Q: What does transition-state theory on optB88-vdW//r2SCAN+rVV10 give for bis(ethylbenzene)molybdenum adsorbed on a full inhibitor layer of trimethoxy(propyl)silane (bound by Si(nPr)(OMe)3 → SiC5H13O2* + CH2O* + ½ H2; 2.0 per nm²), less one molecule per cell, on bare Mo(110) (1.54 nm² cell, gas at 10 Pa) (remark: not checked against measurements; with estimated vibrations)?
A: The log10 of the fractional coverage of physisorbed or chemisorbed intact molecules in equilibrium with the gas at 250 °C, not counting reactions is -0.8.

Task: estimate the RPBE ΔSCF on r2SCAN+rVV10 geometries result for a C atom (bonded to N and 2 C) of intact adsorbed aniline on clean (010) face of orthorhombic NiSi (Pnma, shortest axis b) (surface concentration Γ = 0.89 nm⁻²) (remark: its lab check passed, but had no case like this; the thin slab distorts; the surface is metastable, as it has a lower form).
Answer: BE(C 1s) relative to the Fermi edge with single-line experimental calibration 285.52 eV

Q: What does DFT (LDA) give for rutile TiO2 with 1 Be for Ti and 2 F for O in 8 formula units (lowest arrangement found, stress-free, space group Cm, the ideal rutile cell's axes a ≤ b) (remark: not checked against measurements)?
A: The a-axis lattice constant is 4.548 Å, the lattice constant b is 4.587 Å, the lattice constant c is 2.901 Å, the formula unit volume Vfu is 30.26 Å³ and the maximum angular distortion of the unit cell from 90° is 0.5 deg.

Q: What does PBE0-D3(BJ)//ωB97X-D3(BJ) give for the gas-phase dissociative ionization e⁻ + B(allyl)Me2 → B(allyl)Me⁺ + CH3 + 2 e⁻ (remark: not checked against measurements)?
A: The 0 K thermochemical threshold energy is 10.17 eV.

Task: estimate the PBEsol on rescaled r2SCAN geometries result for O bound to a monovacancy in platinum (Fm-3m) (equilibrium vacancies, 1 bar H2O + 1 bar H2, compound formation excluded) (remark: not checked against measurements; run without spin, though r2SCAN would give the crystal moments).
Answer: common logarithm of the equilibrium O-to-host atom ratio in solid solution at 100 °C -52.3, common logarithm of the equilibrium O-to-host atom ratio in solid solution at 400 °C -29.6 and common logarithm of the equilibrium O-to-host atom ratio in solid solution at 800 °C -18.8

Task: estimate the PW6B95-D3(BJ)//ωB97X-D3(BJ) result for an intermediate of the gas-phase ligand exchange NbCl5 + Al(CH3)3 → Nb(CH3)Cl4 + Al(CH3)2Cl (singlet, with both the old and the new bonds) (remark: not checked against measurements).
Answer: enthalpy minus the summed enthalpies of the isolated reactants, all at 298 K -85.1 kJ/mol

Q: What does r2SCAN+rVV10 give for the etch step *InF2 + *O + HF(g) + HF(g) → *InF2-F + *O-H + HF(g) (HF splitting its H-F bond over InF2 and O, with a second HF as the proton's relay) on fluorinated bixbyite In2O3(111) surface with 3.4 bridging F/nm² (periodic slab with a lateral area of 1.78 nm²) (remark: not checked against measurements)?
A: The E_coads (both molecules before reaction, negative when bound) is -1.80 eV, the overall reaction energy (isolated reactants to isolated products) is -1.12 eV, the energy change on forming the adsorbed products from the separated reactants is -1.84 eV and the energy required to desorb the volatile reaction product is 0.72 eV.

Task: estimate the RPBE result for Si-doped Rh Σ5 (210)[001] symmetric tilt grain boundary (fcc) (A = 0.81 nm² per solute) (remark: only its sign in r2SCAN was checked against measurements).
Answer: Rice-Wang ΔW_sep per solute, no solute migration to a better surface site after cleavage (< 0 embrittling) 0.26 eV

Task: estimate the PBEsol (partly with r2SCAN force constants) + T-matrix and Boltzmann transport result for Mo on the Ga site (Mo_Ga) in hexagonal gallium nitride (N_defect = 1e20 cm^-3, charge state +3, free-carrier scattering omitted) (remark: the same calculation in r2SCAN missed its lab check on dopants that give free carriers; the defect's scattering is probably a little low; from a small supercell, whose images affect the defect strongly).
Answer: in-plane (⊥ c) lattice thermal conductivity at 300 K 120 W/m·K and lattice thermal conductivity along the c axis at 300 K 108 W/m·K

Q: What does LAK ΔSCF on r2SCAN geometries give for an O atom (bonded to 1 H at 0.97 Å, 1 Ti at 2.00 Å and 1 Hf at 2.39 Å; bonded to the added H; 2.1 Å into the amorphous HfO2 from the electrode's outer plane) at interstitial H (2.4 Å into the amorphous HfO2 from the electrode's outer plane) in a stack of TiN(001)/amorphous HfO2/TiN(001) with an excess of 5.2 O atoms nm⁻² (remark: atoms' shifts narrowly missed their lab check; one small model of the interface; the stack has a lower, rebuilt form; the oxide's binding energies are probably too high)?
A: The O 1s XPS peak position in binding energy (EF = 0, calibrated to one measured peak) is 531.30 eV.

Q: What does CCSD(T)//ωB97X-D3(BJ) give for the formation of RhH(OH)Cl(PF3) from RhCl(PF3) and H2O by gas-phase oxidative addition (remark: the same calculation in ωB97M-V missed its lab check on activation energies; its basis overbinds saddles with such heavy atoms, so the barrier is probably too low)?
A: The enthalpy of activation at 298 K (singlet pathway, from separated reactants) is -0.3 kJ/mol.

Task: estimate the DFT-HSE06 result for an O vacancy with added F near the interface of amorphous HfO2 on amorphous InGa3Zn2O8 (0.1 Å into the amorphous HfO2 from interface 2) (remark: one site in one model; shallow levels aren't counted).
Answer: lowest-formation-energy charge state across the whole amorphous InGa3Zn2O8 band gap 1 e